DFT results

LaSi [Cmcm, orthorhombic]; DFT (r2SCAN) (remark: the magnetic order is undecided); max. atomic moment 0.07 μ_B; magnetization 0.03 T; abs(P(E_F)) 0.0 %; lowest energy among non-FM spin configurations, referenced to FM 1 meV per magnetic atom